2H-AlP, (10-10) slab, 10.0 Å film; r²SCAN+rVV10; surface energy γ 1.03 J m-2
Fe3Pt2Pd3Ni4 (P2/m), Cu substituting for Ni (next to 4 Fe, 2 Ni, 3 Pd and 3 Pt), 25% Cu; PBEsol; near-Fermi-level density of states (DOS, window half-width ≈ 0.4 eV) 0.914 states/eV per atom; spin polarization near the Fermi level -53.71 %; total spin magnetic moment of the cell 13.11 Bohr magnetons; max. atomic spin moment ms 3.122 Bohr magnetons
Y2Si3N4O3 (P-421m), (100) surface, 7.6 Å film; PBE0@PBE; E_vac − E_VBM 5.61 eV
MgZnO2 (R3m), neutral O vacancy (next to 1 Mg and 3 Zn), under +3% of biaxial strain in the (0001) plane ({111} on the underlying cubic axes), 28-atom cell; PBE; mean outward displacement of first-shell atoms from the defect site -0.078 Å; largest displacement of a host atom 0.122 Å
CdSiN2 (R3m), (11-20) slab, 4.8 Å film; PBE; electron affinity χ 4.65 eV
rock salt BaSe, neutral vacant Se site (Va(Se)), 32-atom cell; PBEsol; mean outward displacement of first-shell atoms from the defect site 0.067 Å; largest displacement of a host atom 0.067 Å
Co (Fm-3m), (111) surface, 16.1 Å film; PBEsol; workfunction 5.17 eV [measured: Co (fcc, Fm-3m): work function = 5 eV]
Fe2CoPd (P4/mmm), (110) slab, 5.8 Å film; PBE; net spin moment 1.99 Bohr magnetons per atom
ordered Ge0.5Si0.5O2 (Cmmm), (100) slab, 15.2 Å film; HSE06@PBE; calculated minimum direct energy gap 4.820 eV
ilmenite NaSbO3 (R-3), (10-11) slab, 18.0 Å film; PBE; surface energy γ 0.92 J m-2
CdAs2O6 (P-31m), (11-20) slab, 7.3 Å film; PBE; calculated band gap 1.55 eV
NbC (F-43m), (110) surface, 3.4 Å film; revPBE; near-Fermi-level density of states (DOS, window half-width ≈ 0.2 eV) 1.007 states/eV per atom